Calculated properties

formula  symmetry  method  calculated band gap [eV]  experiment
cubic HfO2  #225  GW (G₀W₀@PBE)  5.29  HfO2 (phase not stated): band gap 6.0 eV (gate oxide)
NbSn2VTe8  #10  DFT-LDA  0.00  -